Computed values

formula	space group	system	theory	remark	result
O at an interstitial site in amorphous In-Ga-Zn oxide (In:Ga:Zn = 3:1:1 at. ratio)	-	at a site where it rests at charge 0 as a peroxide ion, with O bonded to Zn at 1.97 Å, Ga at 2.04 Å, and O bonded to In at 2.09 Å, In at 2.19 Å, Fermi level at the conduction band minimum, against ½O2	HISS	a learned potential made the glass; not checked against measurements, and a related check on crystals missed; a single hole may be bound too weakly; one site in one model	E_form, charge state -1 0.44 eV
wurtzite AlN with 16.7% Mg and 16.7% Zr on the cation sublattice	-	(0001) film, +2% biaxial strain, one Al32Mg8Zr8N48 SQS	r2SCAN	the same calculation in r2SCAN+rVV10 missed its lab check	optical dielectric constant normal to the c-axis 4.94; optical dielectric constant along the c-axis 5.17
dissociation of gas-phase GaHI⁺ into GaH⁺ and I	-	-	ωB97M-V//ωB97X-D3(BJ)	not checked against measurements	ΔE_diss(0 K) 2.85 eV
a-SiO2 (4.1 OH/nm²)	-	Hf atom (bonded to 4 F, and to 2 O of the surface) of intact adsorbed HfF4, adsorbed at a surface density of 0.69 × 10¹⁴ per cm²	HSE06 ΔSCF on r2SCAN+rVV10 geometries	its lab check passed, but had no case like this; one small patch, and a learned potential made the glass; the surface is metastable, as it has a lower form; its calibration, in a metal, may not carry over; less sure for a transition metal in a compound	Hf 4f7/2 XPS peak position on a binding-energy scale zeroed at the adsorbate-free surface's vacuum level and calibrated with one measured line 23.32 eV
V_O near the a-Al2O3/a-SiO2 interface	-	5.2 Å from interface 1 in a-Al2O3, coordinated by 4 Al	HSE06	one site in one model; a metastable level; the glass itself may hold the carrier; a nearby site is lower; a lower state of another sort isn't counted; includes a wider rearrangement of the stack; not converged with the cell's size; a lower structure may be missing; this method missed its lab check	trap energy ET − EV for the +2/+1 transition, with respect to the a-Al2O3 valence band 4.70 eV; depth of the (+2/+1) defect level below the conduction band edge of amorphous Al2O3 0.74 eV; trap energy ET − EV for the +2/+1 transition, with respect to the a-SiO2 valence band 5.21 eV; depth of the (+2/+1) defect level below the conduction band edge of amorphous SiO2 2.26 eV
vapor-phase conversion of MoF6 and Al(C2H5)3 into Mo(C2H5)F5 and Al(C2H5)2F by exchange of ligands	-	-	CCSD(T)//ωB97X-D3(BJ)	not checked against measurements	molar reaction enthalpy ΔrH at T = 298 K -117.3 kJ/mol
substrate-free ZrO2 film 6 cation layers thick, cut parallel to the (101) plane of the tetragonal P42/nmc crystal	-	hkl for a 3.6 × 3.6 × 5.2 Å cell, bare, 2 × (Zr → La) and 1 V_O per 45 Å² cell, dopants mid-slab	r2SCAN+rVV10	not checked against measurements; the doped film is only metastable	site-averaged lanthanum effective coordination number 7.8; average length of the bonds formed by lanthanum 2.438 Å; mean net atomic charge of La from Bader analysis 2.14 e; distance between the two closest La atoms 3.59 Å; d_min(La–V_O) 4.03 Å; average change in bond vectors far from the dopants 0.14 Å
tetragonal WSi2	I4/mmm, No. 139	random substitution of silicon by carbon, 5% of Si sites, equivalent to 3.2 per 100 total lattice sites	LDA on PBEsol geometries	many defects may have changed form on relaxing	Fermi-level DOS per atom 0.15 states/(eV atom)
aqueous [Cu(C2O4)(H2O)4]	-	octahedral, doublet, ligand bound by 2 carboxyl O; ligand, in any protonation state: oxalate	B3LYP-D4/C-PCM with no outer waters	-	maximum harmonic vibrational wavenumber 3845 1/cm
clean Co(0001) surface	-	reaction Ru(tmm)(CO)3 → C7H5O3Ru* + H* (by C-H scission; Ru(tmm)(CO)3 = tricarbonyl(trimethylenemethane)ruthenium) at a full inhibitor layer of aniline (bound by aniline → C6H6N* + ½ H2; 2.0 per nm²), less one molecule per cell,, 1.47 nm² of surface per supercell	r2SCAN+rVV10	other bonds change too; the inhibitors move aside, over an unknown barrier	QTAIM charge of the reacting Co atom at the transition state 0.08 e; QTAIM charge of the reacting C atom at the transition state -0.43 e; QTAIM charge of the reacting H atom at the transition state -0.10 e
gas-phase reaction Ta(NtBu)(NEtMe)3 → Ta(NtBu)(NHMe)(NEtMe)2 + C2H4	-	-	PBE0-D3(BJ)	-	magnitude of the imaginary vibrational frequency at the first-order saddle point 879 1/cm; dTS(C-H), breaking bond 1.726 Å; dTS(N-C), breaking bond 1.552 Å; forming N-H bond length in the transition state 1.141 Å
hydroxylated (-111) surface of monoclinic ZrO2, with 4.5 bridging OH groups per nm²	-	reaction C5H7O2* + H2 → Hacac + H* at a full inhibitor layer of acetylacetone (enol) (bound by Hacac + OH* → C5H7O2* + H2O; 3.0 per nm²), 1.33 nm² of surface per supercell	rev-vdW-DF2//r2SCAN+rVV10	r2SCAN+rVV10 missed its lab check on layers' densities and losses	barrier height measured from the adsorbed state 2.21 eV; TS energy relative to separated reactants 2.16 eV; energy of the adsorbed products relative to the separated reactants 1.90 eV; reaction energy including product desorption, relative to the separated reactants 2.49 eV; desorption energy of the gaseous by-product 0.59 eV
the aqueous equilibrium [Co(H2O)6]³⁺ + HO2⁻ ⇌ [Co(HO2)(H2O)5]²⁺ + H2O	-	ligand, in any protonation state: peroxide	LC-ωPBE-D3(BJ)/SMD//B3LYP-D4 with no outer waters	the same calculation in ωB97M-V/SMD missed its lab check; the method's mean absolute error on like measurements is 8.8 log units; a ligand is largely a radical, so the oxidation state is only formal	log10 of the complex formation constant at 25 °C 42.1
a single Cu adatom on Ru(0001), with a quarter layer of O in hcp hollows (2×2)	-	unreacted with the surface	RPBE	the same calculation in r2SCAN+rVV10 missed its lab check	Eb = E_slab + E_atom − E_slab+atom 2.31 eV
amorphous mixed oxide of indium, gallium and zinc in the atomic proportions 1:3:2	-	Zn atom (bonded to 4 O; 3.69 Å from the defect) at an O vacancy (charge 0; the missing O was bonded to 1 Ga and 3 Zn; nearest metals Zn at 1.4 Å, Ga at 1.6 Å, Zn at 2.0 Å, Zn at 2.0 Å and Ga at 3.1 Å)	HSE06 on r2SCAN geometries	such values missed their lab check; a learned potential made the glass	C_Q (e²qQ/h) of ⁶⁷Zn -20.0 MHz
SrNbO3(001)/wz-AlN(0001)/SrNbO3(001) heterostructure in short circuit with SrO electrode termination at both interfaces	-	8 cation layers in the film, cubic perovskite-type SrNbO3 strained to the film's in-plane lattice, sharp-interface monodomain model	r2SCAN+rVV10	the same calculation in HSE06 missed its lab check; the electrode is strained by up to 5.7%; an electrode reconstructed; sensitive to spin	electron Schottky barrier height with polarization pointing away from the interface 3.88 eV; conduction-band offset from the electrode Fermi level (P toward the interface) 0.74 eV; hole Schottky barrier height with polarization pointing away from the interface 0.94 eV; φBp at the interface where P points from the film into the electrode 4.09 eV
interstitial oxygen in amorphous indium gallium oxide (In:Ga = 1:2)	-	site optimized at q = 0 to a peroxide unit, with Ga neighbors 1.88 and 2.12 Å from one O and 2.00 and 2.01 Å from the other	HSE06	a learned potential made the glass; not checked against measurements, and a related check on crystals missed; a single hole may be bound too weakly; one site in one model; includes a lasting rearrangement of the glass	effective correlation energy U -0.01 eV
the gas-phase dissociative electron attachment e⁻ + Mg(OH)(OMe) → Mg(OH)⁻ + OCH3	-	-	PBE0-D3(BJ)//ωB97X-D3(BJ)	not checked against measurements	thermodynamic energy threshold E_thr at 0 K 2.65 eV
gaseous SbO2Cl	-	name: chlorodioxoantimony	ωB97X-D3(BJ)	-	harmonic frequency ω_1 (of 6 modes, lowest first) 169 1/cm; harmonic frequency ω_2 (of 6 modes, lowest first) 172 1/cm; harmonic frequency ω_3 (of 6 modes, lowest first) 214 1/cm; harmonic frequency ω_4 (of 6 modes, lowest first) 407 1/cm; harmonic frequency ω_5 (of 6 modes, lowest first) 870 1/cm; harmonic frequency ω_6 (of 6 modes, lowest first) 932 1/cm
amorphous mixed oxide of indium, gallium and zinc in the atomic proportions 2:2:1	-	O atom (bonded to 2 In, 1 Ga and 1 Zn at 1.91 to 2.17 Å), quenched sample no. 7, free of defects	r2SCAN	such values missed their lab check; a learned potential made the glass	oxygen-17 quadrupolar coupling C_Q 1.21 MHz; electric field gradient asymmetry parameter 0.79
clean anatase TiO2(101) surface	-	ordered monolayer of the alcohol C18H38O (R-OH → RO* + H*, R = octadecyl, H* on a surface anion), coverage 2.58 molecules nm⁻², 1 per surface cell	optB88-vdW on rev-vdW-DF2 geometries	not checked against measurements; protons moved, so the layer isn't quite the equation's product	energy of reaction per attached molecule starting from the unfunctionalised substrate and the gas (negative if downhill) -3.10 eV
GaN	P63mc	ordered alloy with Cd on 1 of 8 Ga sites, wurtzite structure, neutral Ga7CdN8 cell of symmetry P3m1, in shear on (10-10) along [-12-10], other stresses relaxed	PBEsol	-	shear component of the Cauchy stress at an imposed shear strain of 21% 13.9 GPa; shear component of the Cauchy stress at an imposed shear strain of 24.5% 14.7 GPa; shear component of the Cauchy stress at an imposed shear strain of 26.2% 14.7 GPa; shear component of the Cauchy stress at an imposed shear strain of 28% 14.0 GPa
the reaction SiCl3OCH(CH3)2* → SiCl2OCH(CH3)2* + Cl* on Si-terminated C49-TiSi2(021) (axes a < c < b)	-	-	harmonic transition-state theory on optB88-vdW//rev-vdW-DF2	the same calculation in rev-vdW-DF2 missed its lab check on barriers; the saddle is mainly another motion than the bond's breaking	log10 of the forward rate constant in s⁻¹ at 200 °C 5.1; log10 of the forward rate constant in s⁻¹ at 300 °C 6.3; log10 of the forward rate constant in s⁻¹ at 400 °C 7.2; log10 of the reverse rate constant in s⁻¹ at 300 °C, per site at unit coverages -2.1; log10 of the probability of reaction per surface impingement from the gas at 300 °C -5.0
a-Ga-Zn-O (cation ratio Ga:Zn = 5:1)	-	O atom (bonded to 3 Ga at 1.84 to 1.90 Å), quenched sample no. 2, free of defects	r2SCAN with semicore states	such values missed their lab check; a learned potential made the glass	oxygen-17 quadrupolar coupling C_Q 4.45 MHz